[PET-MAD-S 1.6 (machine-learned potential)] Al1 As1 B1 Bi1 (space group No. 160): atomic volume = 22.0 Å³ per atom